MgCdZnO3 (010) (Cm), film 8.3 angstroms in thickness; HSE06@PBE; electron affinity: 4.14 eV
sodium zinc antimonide (100) (P4/nmm), film 8.9 angstroms in thickness; PBE; electron affinity: 3.30 eV